First-principles data

Q: What does r²SCAN+rVV10 give for the (10$\bar{1}$1) face of Zn(OH)Cl (P6$_3$mc)?
A: The surface energy σ is 0.4 J/m2.